First-principles data

formula & functional & remark & result \\
\hline
AlB2-type YSi$_{2}$(11$\bar{2}$0)/hexagonal CuS(0001) & r²SCAN+rVV10 & - & ideal work of separation 1.29 J m⁻²; minimum interfacial distance 2.33 Å; contact potential across the interface -1.85 eV \\
cubic TiW(110) [bcc (110)]/cubic BeSe(110) & r²SCAN+rVV10 & - & minimum interfacial distance 2.41 Å; interfacial dipole 0.42 eV \\
amorphous La0.9Ga0.1O1.5 on SiGe & r²SCAN with hybrid band edges & a learned potential made the glass; this method failed its lab check & electron barrier height 2.172 eV; hole barrier height 2.157 eV \\
L10 MnPt(001)/tetragonal BiOCl(001) & r²SCAN+rVV10 & this method failed a lab check: work of separation & ideal work of separation 0.58 J m⁻² \\
Fm-3m AcH2(110) on F-43m AlSb(110) & r²SCAN+rVV10 & this method failed a lab check: work of separation & ideal work of separation 1.64 J m⁻² \\
tetragonal CuInS$_{2}$(110)/cubic AlP(110) & r²SCAN+rVV10 & - & work of separation W$_{sep}$ 1.87 J m⁻²; minimum distance across the interface 2.24 Å; interfacial dipole -0.09 eV \\
Ni$_{2}$Si contact to Si(100), with Cl segregated at the interface & r2SCAN & - & interface energy per unit area 1.13 J m⁻² \\
Ag deposited on amorphous ZrO$_{2}$ & r2SCAN & a learned potential made the glass; this method failed a lab check: effective work function on HfO₂ & effective workfunction Φ$_{eff}$ 4.045 eV \\
amorphous SiO2/largely crystalline HfO2 with an oxide layer of 75% Zr and 25% Na & r²SCAN with HSE06's opening & a learned potential made the glass & calculated slab band gap 4.934 eV \\
Pnma Sb2Se3(101) on R-3m CsICl2(11-20) & r²SCAN+rVV10 with HSE06 band edges & - & ΔE$_{v}$ (Sb$_{2}$Se$_{3}$ relative to CsICl$_{2}$) 0.77 eV; ΔE$_{c}$ (Sb$_{2}$Se$_{3}$ relative to CsICl$_{2}$) -1.09 eV \\
amorphous Al$_{0.9}$Nb$_{0.1}$O$_{1.6}$/GaN gate stack & r²SCAN with hybrid band edges & a learned potential made the glass; this method failed a lab check: barrier for electrons & electron barrier height 2.437 eV \\
tetragonal NbPd$_{3}$(112)/rhombohedral Ti$_{2}$O$_{3}$(01$\bar{1}$2) & r²SCAN+rVV10 & - & ideal work of separation 2.59 J m⁻²; minimum interfacial distance 2.08 Å; contact potential across the interface 1.98 eV \\
hexagonal Hf(0001)/orthorhombic Si$_{2}$CN$_{4}$(100) & r²SCAN+rVV10 & this method failed a lab check: work of separation & ideal work of separation 2.45 J m⁻² \\
amorphous Tb$_{0.9}$Sc$_{0.1}$O$_{1.5}$/4H-SiC gate stack & dielectric-dependent PBE0 & a learned potential made the glass; 4f levels left out & calculated forbidden gap width of the dielectric 5.407 eV \\
Gd$_{3}$Si$_{5}$ contact to AlGaN$_{2}$(000$\bar{1}$) & r2SCAN & - & interface energy per unit area 0.56 J m⁻² \\
Fm-3m NaH(100) on I4/mmm La2O2Te(103) & r²SCAN+rVV10 with HSE06 band edges & - & ΔE$_{v}$ (NaH relative to La$_{2}$O$_{2}$Te) -1.44 eV; ΔE$_{c}$ (NaH relative to La$_{2}$O$_{2}$Te) 0.84 eV \\